Simulation summary

When iron-doped 2H-MoSe2 (P63/mmc) at a doping level of 6.7×10²⁰ atoms/cm³ (4.17% Mo-site substitution) (bulk layered crystal, periodic array of neutral dopants, at the undoped r2SCAN+rVV10 lattice, second-lowest competing form, site symmetry -6m2) is calculated with r2SCAN+rVV10 (remark: not checked against measurements), the relative energy with respect to the preferred configuration with site symmetry mm2 is 0.14 eV, the mean NN distance dNN of Fe is 2.542 Å, the Fe offset from the regular lattice position is 0.00 Å and the net magnetisation per impurity atom is 2 Bohr magnetons.